{"formula": "(101) face of α-cristobalite (SiO₂) bearing 4.9 single silanols (≡Si–OH) per square nanometre", "case": "reaction O-Ta(NMe2)3(OH)* + H2O → O-Ta(NMe2)2(OH)2* + HNMe2 (co-reactant's ligand exchange; following O-H* + Ta(NMe2)5 → O-Ta(NMe2)4* + HNMe2 and then O-Ta(NMe2)4* + H2O → O-Ta(NMe2)3(OH)* + HNMe2; the grafted Ta is bonded to one O of the surface), simulation cell of area 1.63 nm²", "xc": "rev-vdW-DF2//r2SCAN+rVV10", "remark": "r2SCAN+rVV10 missed its lab check on barriers", "Ea (from the adsorbed state) [eV]": 0.54, "energy of the activated complex with the isolated reactants taken as zero [eV]": -0.43, "backward activation energy from the adsorbed product complex [eV]": 1.04, "overall barrier for reaction and desorption, taken as the largest uphill energy difference from any earlier to any later state [eV]": 0.99}